Computed values

HSE06 predicts that Bi2ThO3F4 (space group P63/mmc) has a calculated band-gap energy of 4.2 eV.
r²SCAN+rVV10 gives Mg2PdF6 (space group P-31m) a total magnetic moment per atom of 0.0 Bohr magnetons per atom.
r²SCAN predicts that Rh2CoSn (space group I4/mmm) has a volume per atom of 15 Å3/atom.
r²SCAN+U gives LiCo2O3 (space group P-1) a volume per atom of 9 Å3/atom.